Calculated properties

With DFT-PBEsol, we obtain for Mg₈O₃₂S₇Te [Cmm2, No. 35] a volume of 11 Å³ per atom.
Calculations on LiY2Mg10Si [P4/nmm] with DFT (r2SCAN) (remark: the magnetic order is undecided) yield a largest atomic moment of 0.15 μB, a magnetisation of 0.02 T and a size of the spin polarisation at Fermi level of 3 %.
Calculations on Sb on Te's site in CdBeTe2 [I-42d] with the study of a defect (r2SCAN+rVV10, against HSE06's band edges, with one trapped carrier's self-interaction removed) yield a defect's formation energy in mid-gap, under the growth that favours it of 0.21 eV.
With r2SCAN+rVV10, we obtain for O₉YZr₄(110) [P1, No. 1] a surface energy of 1.4 J/m².